First-principles data

compound, space group, functional, result
Au2CdSn, Pm, DFT-r2SCAN, volume 21.0 Å³ per atom
potassium tin bromide (KSnBr3), Pnma, r2SCAN+rVV10, net moment 0.00 μB per atom
MgGeTeO6, P312, "r2SCAN+U, scaled to measurement", energy of Mn²⁺'s emission from r2SCAN+U 2.08 eV
NaZr2AsTe2, R-3m, DFT (LDA), bulk modulus 62 GPa